Crystal & Symmetry & Case & Method & Remark & Top optical phonon [cm-1] \\
\hline
AlTe & Fm$\bar{3}$m & uniaxial [001] strain of -0.75% & DFT-PBEsol & without LO-TO splitting & 168 \\